Calculated properties

r2SCAN+rVV10 gives tetragonal Ca2PdGa3Al4 (P-4m2, #115) a heat of formation of -0.5 eV atom⁻¹.
SevenNet-0 (machine-learned potential) gives Ni5InAs (P4/mmm) a heat of formation of -0.2 eV atom⁻¹.
DFT-HSE06 predicts that Ag2InGaS4 (I-42m) has a heat of formation of -0.6 eV atom⁻¹.
DFT (LDA) gives Cd3PbS3Se (P4/mmm) a heat of formation of -0.5 eV atom⁻¹.
PET-OMat-S (machine-learned potential) gives orthorhombic Mg2ZrTaN4 (Imma, #74) (Imma-ordered, unlike-pair fraction 46%) a heat of formation of -1.3 eV atom⁻¹.
SevenNet-l3i5+D3(BJ) (machine-learned potential) gives orthorhombic RbScGaF7 (Imma, #74) a heat of formation of -3.3 eV atom⁻¹.
DFT (LDA) predicts that monoclinic C6H6N2O4Se (Cc, #9) (remark: doubtful: it includes the strain energy of another functional's geometry) has a heat of formation of -0.2 eV atom⁻¹.
SCAN+rVV10 predicts that tetragonal TiAuZn2 (P4/mmm, #123) has a heat of formation of -0.4 eV atom⁻¹.
r2SCAN+rVV10 gives tetragonal Ti3Pt12Cu (P4/mmm, #123) a heat of formation of -0.8 eV atom⁻¹.
DFT-HSE06 gives trigonal In8N3As4Bi (P3m1, #156) (remark: doubtful: it includes the strain energy of another functional's geometry) a heat of formation of 0.1 eV atom⁻¹.
DFT (LDA) predicts that BiNSe2F6 (Cmmm) (remark: doubtful: it relaxed to a cell whose proportions differ from the given one's by over 8%) has a heat of formation of -1.2 eV atom⁻¹.
SevenNet-0 (machine-learned potential) predicts that monoclinic PtPdNiSi3 (Pm, #6) has a heat of formation of -0.5 eV atom⁻¹.
DFT-PBEsol predicts that Y2HfZrRh12 (I4/mmm) has a heat of formation of -0.6 eV atom⁻¹.
DFT-HSE06 predicts that tetragonal ordered Mg0.5Cd0.5TlF3 (P4/mmm, #123) has a heat of formation of -2.5 eV atom⁻¹.
vdW-DF-cx gives monoclinic KHCl2 (P2_1/m, #11) a heat of formation of -1.5 eV atom⁻¹.
DFT-HSE06 gives tetragonal Ba3Pb5O8 (I4mm, #107) (remark: doubtful: it includes the strain energy of another functional's geometry) a heat of formation of -1.6 eV atom⁻¹.